Computed values

- Ti4MoAl3 in Cm: r2SCAN shortest Ti nearest-neighbour distance 2.727 Å, longest Ti–X distance (X = first-shell neighbor) 2.982 Å